First-principles data

Task: estimate the r²SCAN+rVV10 result for the reaction Hf(NMe2)4 → HfC8H24N4(H)* (in which the surface's O-H bond parts, with what it took from the surface in brackets; Hf(NMe2)4 = tetrakis(dimethylamido)hafnium) at a full inhibitor layer of 1-hexyne (bound by BuCCH + OH* → C6H9* + H2O; 5.0 per nm²), less one molecule per cell, on amorphous HfO2 with 6.7 OH per nm² (1.19 nm² cell) (remark: not checked against measurements; from a constrained structure, not a true saddle; one patch of a glass that a learned potential made; the top may be a constrained point on the way into the layer).
Answer: transition-state energy (relative to the separated reactants) -0.66 eV